First-principles data

Compound; Case; Theory; Remark; Mixing energy relative to isostructural WMoSe₃Te and WMoSe₃S sheets [meV/atom]
W2Mo2Se6TeS; sheet; DFT-LDA; doubtful: it includes the strain energy of another functional's geometry; -4.659